First-principles data

HfSSe (Se-Hf-S from the bottom) on GaSe bilayer with the GaSe layer on AbbA and the HfSSe layer on AcB sites, stacking sequence read from the bottom up, capital letters denote anions, lattice-matched by strain by HSE06-D3(BJ) on r2SCAN+rVV10 geometries (remark: not checked against measurements; sensitive to the layer spacing, which this method didn't relax) → energy relative to AbbA BaC stacking 98.72 meV per unit cell
ZrSSe (S-Zr-Se from the bottom) on GaSe bilayer with the GaSe layer on AbbA and the ZrSSe layer on AcB sites, stacking sequence read from the bottom up, capital letters denote anions, lattice-matched by strain by r2SCAN+rVV10 (remark: not checked against measurements) → energy relative to AbbA BaC stacking 61.04 meV per unit cell, interlayer spacing between the facing atomic planes 3.744 Å, electrostatic potential step (vacuum above minus below) -184.4 mV
AbbA CbA-stacked SnSSe/GaSe heterobilayer with SnSSe on top (Se-Sn-S from the bottom), stacking sequence read from the bottom up, capital letters denote anions, lattice-matched by strain by optB86b-vdW (remark: not checked against measurements; sensitive to the choice of valence shells) → energy relative to AbbA BaC stacking -3.86 meV per unit cell, interlayer spacing between the facing atomic planes 3.121 Å
an antiparallel bilayer of MgBr2 on GaSe midway between AbbA BaC and AbbA CbA stacking, sites lettered from the bottom, anions in capitals, strained to a common lattice by optB86b-vdW (remark: not checked against measurements; sensitive to the choice of valence shells) → energy relative to AbbA BaC stacking 11.12 meV per unit cell, interlayer spacing between the facing atomic planes 3.370 Å